PW6B95-D3(BJ)//ωB97X-D3(BJ) predicts that the reactant complex of the gas-phase abstraction Al(CH3CH(CH3)O)(CH3)2 + NH2 → Al(CH3CH(CH2)O)(CH3)2 + NH3 (S = 1/2) (remark: not checked against measurements) has an enthalpy at 298 K relative to the separated reactants of -124.6 kJ/mol.
ωB97M-V//ωB97X-D3(BJ) gives the reactant complex of the gas-phase ligand exchange Pt(acac)2 + BCl3 → Pt(acac)Cl + BCl2OC(CH3)(CHC(CH3)(O)) (singlet; acac: acetylacetonate) (remark: not checked against measurements) an enthalpy at 298 K relative to the separated reactants of -26.4 kJ/mol.
PBE0-D3(BJ)//ωB97X-D3(BJ) predicts that an intermediate in the gas-phase exchange of ligands between ReF6 and AlCl3 to give ReClF5 and AlCl2F (doublet (S = 1/2), with the breaking bond not yet broken and the forming bond already formed) (remark: not checked against measurements; strong spin-orbit coupling is left out) has an enthalpy at 298 K relative to the separated reactants of -25.5 kJ/mol.
PBE0-D3(BJ)//ωB97X-D3(BJ) gives the reactant complex of the gas-phase ligand exchange TaHF4 + AlH3 → TaH2F3 + AlH2F (singlet) (remark: not checked against measurements) an enthalpy at 298 K relative to the separated reactants of -111.2 kJ/mol.
r2SCAN-D4//ωB97X-D3(BJ) predicts that the product complex of the gas-phase abstraction Si(CH3)3(N(CH3)2) + O → Si(CH3)3(N(CH2)(CH3)) + OH (multiplicity = 3) (remark: not checked against measurements) has an enthalpy at 298 K relative to the separated reactants of -104.0 kJ/mol.
ωB97M-V//ωB97X-D3(BJ) gives the prereaction complex for gas-phase formation of SiBr(NH2)3 and HBr from SiBr2(NH2)2 and NH3 by protonolysis (2S+1 = 1) (remark: not checked against measurements) an enthalpy at 298 K relative to the separated reactants of -25.2 kJ/mol.
PW6B95-D3(BJ)//ωB97X-D3(BJ) predicts that the reactant complex of the gas-phase protolysis Pt(CH3)(cod)F + HF → Pt(cod)F2 + CH4 (singlet; cod: 1,5-cyclooctadiene) (remark: not checked against measurements) has an enthalpy at 298 K relative to the separated reactants of -61.5 kJ/mol.
ωB97M-V//ωB97X-D3(BJ) predicts that the reactant complex of the gas-phase protolysis MoO(NH2)3Cl + NH3 → MoO(NH2)4 + HCl (singlet) (remark: not checked against measurements) has an enthalpy at 298 K relative to the separated reactants of -25.1 kJ/mol.
ωB97M-V//ωB97X-D3(BJ) gives the pre-abstraction complex for WOF4 + SiCl3 → WOF3 + SiCl3F (gas phase) (S = 1/2) (remark: not checked against measurements; strong spin-orbit coupling is left out) an enthalpy at 298 K relative to the separated reactants of -24.4 kJ/mol.
PW6B95-D3(BJ)//ωB97X-D3(BJ) gives the post-reaction complex of the ligand exchange RuHF4 + BH3 → RuH2F3 + BH2F in the gas phase (quartet spin state) (remark: not checked against measurements) an enthalpy at 298 K relative to the separated reactants of -76.7 kJ/mol.
r2SCAN-D4//ωB97X-D3(BJ) predicts that the reactant complex of the gas-phase ligand exchange Sn(N(CH3)2)4 + SiH2Cl2 → Sn(N(CH3)2)3Cl + SiH2ClN(CH3)2 (2S+1 = 1) (remark: not checked against measurements) has an enthalpy at 298 K relative to the separated reactants of -32.0 kJ/mol.
PBE0-D3(BJ)//ωB97X-D3(BJ) predicts that the reactant complex of the gas-phase abstraction Co(tmeda)Cl2 + OH → Co(CH3N(CH2)CH2CH2N(CH3)CH3)Cl2 + H2O (triplet; tmeda: tetramethylethylenediamine) (remark: not checked against measurements; spin-contaminated) has an enthalpy at 298 K relative to the separated reactants of -120.5 kJ/mol.
PW6B95-D3(BJ)//ωB97X-D3(BJ) predicts that an intermediate in the gas-phase exchange of ligands between RhF6 and SiCl4 to give RhClF5 and SiCl3F (quartet, whose only reacting bonds are the old Rh-F and the new Si-F) (remark: not checked against measurements) has an enthalpy at 298 K relative to the separated reactants of -78.7 kJ/mol.
r2SCAN-D4//ωB97X-D3(BJ) gives the post-reaction complex of the ligand exchange RhCl(PF3)2 + SiH2I2 → RhI(PF3)2 + SiH2ClI in the gas phase (2S+1 = 1) (remark: not checked against measurements) an enthalpy at 298 K relative to the separated reactants of -149.9 kJ/mol.
PW6B95-D3(BJ)//ωB97X-D3(BJ) predicts that the reactant complex of the gas-phase protolysis Al(CH3CH(CH3)O)(CH3)2 + CH3C(O)OH → Al(CH3CH(CH3)O)(CH3C(O)O)(CH3) + CH4 (singlet) (remark: not checked against measurements) has an enthalpy at 298 K relative to the separated reactants of -82.9 kJ/mol.
PW6B95-D3(BJ)//ωB97X-D3(BJ) predicts that the reactant complex of the gas-phase ligand exchange BHBr2 + BH3 → BH2Br + BH2Br (2S+1 = 1) (remark: not checked against measurements) has an enthalpy at 298 K relative to the separated reactants of -111.6 kJ/mol.
PBE0-D3(BJ)//ωB97X-D3(BJ) gives a gas-phase HfI4 + GeH2 → Hf(GeH2I)I3 insertion intermediate (off-path singlet with both the original and the newly formed bonds) (remark: not checked against measurements) an enthalpy at 298 K relative to the separated reactants of -147.9 kJ/mol.
ωB97M-V//ωB97X-D3(BJ) predicts that the post-reaction complex of the ligand exchange ReF6 + Zn(C2H5)2 → Re(C2H5)F5 + Zn(C2H5)F in the gas phase (S = 1/2) (remark: not checked against measurements; strong spin-orbit coupling is left out) has an enthalpy at 298 K relative to the separated reactants of -149.4 kJ/mol.
r2SCAN-D4//ωB97X-D3(BJ) gives the product complex of the gas-phase protolysis ScCp2Cl + HCl → ScCpCl2 + CpH (2S+1 = 1) (remark: not checked against measurements) an enthalpy at 298 K relative to the separated reactants of -73.5 kJ/mol.
PW6B95-D3(BJ)//ωB97X-D3(BJ) predicts that the reactant complex of the gas-phase protolysis InF3 + CH3CH2OH → In(CH3CH2O)F2 + HF (singlet) (remark: not checked against measurements) has an enthalpy at 298 K relative to the separated reactants of -110.6 kJ/mol.
ωB97M-V//ωB97X-D3(BJ) gives the initial complex formed between RhCl(CO)2 and Cl2 in the gas phase before the oxidative-addition step that yields RhCl3(CO)2 (2S+1 = 1) (remark: not checked against measurements) an enthalpy at 298 K relative to the separated reactants of -61.5 kJ/mol.
r2SCAN-D4//ωB97X-D3(BJ) predicts that the reactant complex of the gas-phase protolysis Sc(Me-amd)3 + H2O2 → Sc(Me-amd)2(OOH) + HMe-amd (singlet; HMe-amd: N,N'-dimethylacetamidine, Me-amd: N,N'-dimethylacetamidinate) (remark: not checked against measurements) has an enthalpy at 298 K relative to the separated reactants of -65.1 kJ/mol.
PW6B95-D3(BJ)//ωB97X-D3(BJ) gives the pre-reactive complex for gas-phase ligand exchange between AlH2(CH3) and BH3 to form AlH3 and BH2CH3 (2S+1 = 1) (remark: not checked against measurements) an enthalpy at 298 K relative to the separated reactants of -180.3 kJ/mol.
ωB97M-V//ωB97X-D3(BJ) gives the pre-reactive complex for gas-phase ligand exchange between Ta(CH3)2I3 and Al(CH3)3 to form Ta(CH3)3I2 and Al(CH3)2I (2S+1 = 1) (remark: not checked against measurements) an enthalpy at 298 K relative to the separated reactants of -30.8 kJ/mol.
ωB97M-V//ωB97X-D3(BJ) gives the post-reaction complex of the ligand exchange HfI4 + GeH4 → HfHI3 + GeH3I in the gas phase (2S+1 = 1) (remark: not checked against measurements) an enthalpy at 298 K relative to the separated reactants of 82.0 kJ/mol.
ωB97M-V//ωB97X-D3(BJ) predicts that the reactant complex of the gas-phase oxidative addition CoCl2 + H2O → CoH(OH)Cl2 (quartet) (remark: not checked against measurements) has an enthalpy at 298 K relative to the separated reactants of -76.1 kJ/mol.
PBE0-D3(BJ)//ωB97X-D3(BJ) (ωB97X-V for some structures) gives the pre-reactive complex for gas-phase ligand exchange between WOF4 and Al(CH3)2Cl to form WOClF3 and Al(CH3)2F (2S+1 = 1) (remark: not checked against measurements) an enthalpy at 298 K relative to the separated reactants of -71.5 kJ/mol.
ωB97M-V//ωB97X-D3(BJ) predicts that the reactant complex of the gas-phase protolysis Cu(dmap)2 + HN(CH3)2 → Cu(N(CH3)2)(dmap) + Hdmap (doublet; Hdmap: 1-dimethylamino-2-propanol, dmap: 1-dimethylamino-2-propoxide) (remark: not checked against measurements) has an enthalpy at 298 K relative to the separated reactants of -36.0 kJ/mol.
PW6B95-D3(BJ)//ωB97X-D3(BJ) gives the post-reaction complex of the ligand exchange MoH(O)2Br + SiH4 → MoH2(O)2 + SiH3Br in the gas phase (2S+1 = 1) (remark: not checked against measurements) an enthalpy at 298 K relative to the separated reactants of 31.2 kJ/mol.
ωB97M-V//ωB97X-D3(BJ) gives the pre-reactive complex for gas-phase ligand exchange between TiH3I and AlH3 to form TiH4 and AlH2I (2S+1 = 1) (remark: not checked against measurements) an enthalpy at 298 K relative to the separated reactants of -181.0 kJ/mol.
PBE0-D3(BJ)//ωB97X-D3(BJ) gives the pre-reactive complex for gas-phase ligand exchange between InH2Cl and BH3 to form InH3 and BH2Cl (2S+1 = 1) (remark: not checked against measurements) an enthalpy at 298 K relative to the separated reactants of -127.9 kJ/mol.
ωB97M-V//ωB97X-D3(BJ) gives the initial complex formed between Mo(CO)5 and HBr in the gas phase before the oxidative-addition step that yields MoHBr(CO)5 (2S+1 = 1) (remark: not checked against measurements) an enthalpy at 298 K relative to the separated reactants of -59.4 kJ/mol.